Simulation summary

ordered Ge₀.₈Si₀.₂ (space group I4₁/amd), neutral Si vacancy, Si-rich case, periodic cell with 50 atoms | DFT (LDA) (remark: doubtful: it includes the strain energy of another functional's geometry) | defect formation energy: 2.73 eV
CaTi2O4-type iron chromite, neutral Fe vacancy, 42-atom host supercell, chemical potentials taken from the elemental phases | DFT-PBEsol | defect formation energy: -1.49 eV